Calculated properties

Task: estimate the r2SCAN+rVV10 result for the reaction Si-F + H2S → Si-SH + HF of one molecule with one Si-F bond in fluorosilicate glass (SiOF) with 7% F (modelled as Si36F8O68) (at one 1.58 Å bond picked for a low transition state, with the attacked Si bonded to 1 F and 3 O, and the leaving F to 1 Si, with the molecule beside it, before it reacts) (remark: the glass is a bond-switching model).
Answer: QTAIM charge of the attacked Si center 3.28 e, QTAIM charge of the leaving F atom -0.85 e, net Bader charge on the reacting molecule's S 0.07 e and Bader effective charge of the H atom that undergoes transfer 0.00 e

Task: estimate the PBE0-D3(BJ) on r2SCAN+rVV10 geometries result for the reaction Si-Si + H2 → Si-H + H-Si of one molecule with one Si-Si bond in amorphous Si44O66 (SiOₓ, x = 1.5) (for the bond with the lowest-energy transition state found) (remark: barely checked against measurements; the glass is a bond-switching model; probably about 0.2 eV too low, to judge by coupled cluster on molecules).
Answer: reaction barrier measured from the molecule's most stable state beside the bond 1.49 eV